N on O's site in amorphous In-Ga-Zn oxide (In:Ga:Zn = 3:2:1), charge 0, with N bonded to Ga at 2.05 Å, In at 2.16 Å, In at 2.16 Å, In at 2.42 Å by r2SCAN (remark: a learned potential made the glass) => QTAIM charge of that N atom -1.20 e
bulk diffusion of O in Cu by r2SCAN (remark: this method missed its lab check) => substitutional oxygen energy relative to the most stable oxygen state there 0.28 eV, energy of interstitial O above the most favourable O configuration there 0.00 eV
beta-Si3N4, nitrogen antisite on the silicon site (N_Si), ground-state configuration in each charge state by HSE06 (remark: not checked against measurements) => (0/-1) acceptor level above the valence band 2.28 eV, ∂(ε(0/-1) − E_VBM)/∂P 49 meV/GPa, ∂(E_CBM − ε(0/-1))/∂P -35 meV/GPa
the gas-phase reaction ReO3F → ReO3 + F by r2SCAN-D4//PBE0-D3(BJ) => bond dissociation enthalpy (BDE) at 298 K 540.5 kJ mol⁻¹
ZrSi (No. 63), 0.2 at% Zr above stoichiometry by RPBE + transition-state theory with r2SCAN vibrations (remark: the same calculation in r2SCAN missed its lab check on diffusion in compounds; a lower path may exist) => activation energy for net-transport (non-tracer) diffusion of Si along the c axis at 300 °C 1.01 eV, log₁₀ of the c-axis Si diffusivity for net mass transport (not the tracer diffusivity) in cm²/s at 100 °C -17.1, log₁₀ of the c-axis Si diffusivity for net mass transport (not the tracer diffusivity) in cm²/s at 300 °C -12.3, log₁₀ of the c-axis Si diffusivity for net mass transport (not the tracer diffusivity) in cm²/s at 400 °C -11.0
β-SiC, silicon vacancies, charge state +2, free-carrier scattering neglected by HSE06 (partly with r2SCAN force constants) + T-matrix and Boltzmann transport (remark: the same calculation in r2SCAN missed its lab check on dopants that give free carriers; the defect's scattering is probably a little low; may not be converged in the phonon mesh; the change in the bonds probably reaches beyond the atoms calculated; rough, as it's largely extrapolated to long waves; rough, as its electronic state depends on the k-points; a lower structure may have been missed; this charge state may not be the stable one) => kL (300 K, defect conc. 1e21 cm⁻³) 58.7 W/(m·K)
a-Al2O3 with an OH site density of 7.2 sites/nm², reaction [C2H5O]* + Mo(NtBu)2(NMe2)2 → NMe2* + [C2H5O]Mo(NtBu)2(NMe2) (Mo(NtBu)2(NMe2)2 = bis(tert-butylimido)bis(dimethylamido)molybdenum) at a full inhibitor layer of ethanol (bound by EtOH + OH* → C2H5O* + H2O; 5.4 per nm²), less one molecule per cell,, surface cell area 1.11 nm² by r2SCAN+rVV10 (remark: not checked against measurements; in the adsorbed product the ligand only bridges to the surface; one patch of a glass that a learned potential made; the slab has a lower form) => reaction energy with the products still adsorbed, referenced to the separated reactants 0.26 eV
Bi-substituted 4H-SiC (P63mc, 2.08% of Si atoms replaced, dopant density 1.0×10²¹ cm⁻³), periodic supercell, dopant charge state q = 0, k site next to 4 C, undoped r2SCAN cell parameters, site point group 3m, SOC not included by TASK on r2SCAN geometries (remark: not checked against measurements; another form is close in energy, and other methods may prefer it) => mean energy of the minority-spin Bi s level in the conduction band (above the valence band edge) 2.90 eV, bottom of the minority-spin Bi s level in the conduction band (above the valence band edge) 2.39 eV, top of the minority-spin Bi s level in the conduction band (above the valence band edge) 3.12 eV, filling of the minority-spin Bi s level in the conduction band 35 %, share on Bi of the minority-spin Bi s level in the conduction band 31 %
amorphous Ta2O5 with 4.7 OH per nm², reaction OH* + BuPO3H2 → O2P(OH)Bu* + H2O (BuPO3H2 = butylphosphonic acid), 1.27 nm² cell by r2SCAN+rVV10 (remark: one patch of a glass that a learned potential made; the slab has a lower form) => H–O separation at the saddle point for the bond that forms 1.06 angstrom, Ta–O separation at the saddle point for the bond that forms 2.77 angstrom, O–H separation at the saddle point for the bond that breaks 1.38 angstrom, lower limit on the imaginary-mode wavenumber at the TS 34 cm-1
an isolated pair of neutral Ne and Hf atoms, lowest electronic state found, spin-unrestricted by scalar-relativistic MP2 (remark: unlike r2SCAN's) => Nα − Nβ at R = 0.7 Å 0.00, Nα − Nβ at R = 1 Å 2, Nα − Nβ at R = 1.1 Å 2, Nα − Nβ at R = 1.2 Å 2, Nα − Nβ at R = 1.3 Å 2, Nα − Nβ at R = 1.4 Å 2
manganese impurity at the CSL Σ9 (114)[1-10] symmetric tilt boundary in fcc rhodium, area per solute atom of 1.23 nm² by r2SCAN (remark: only its sign was checked against measurements; the host has moments that may be an artifact; the fracture surfaces are metastable) => Δ(2γ_int) per solute atom in the Rice-Wang model, solute at its most stable site on either fracture surface (negative = embrittling) -0.12 eV, change in work of separation per area, solute in the most favourable surface site on either side of the fracture -0.02 J m-2
GaF3(01-12), fivefold site, ligand transfer F* + TiCl4 → Cl* + TiFCl3, which hands Cl to a top Ga atom (originally bonded to 5 F), 2.01 nm² supercell by r2SCAN+rVV10 (remark: the ligand ends on another atom) => Cl-Ga distance in the product between the atoms that were meant to bond 3.87 Å